Simulation summary

Mg3Y4Bi in R-3m, (10-10) surface, 7.7 Å film / r2SCAN / mean nearest-neighbour distance 3.180 angstrom / vertical distance between the film's topmost and bottommost nuclei 6.682 angstrom / shortest interatomic distance d_min 3.086 angstrom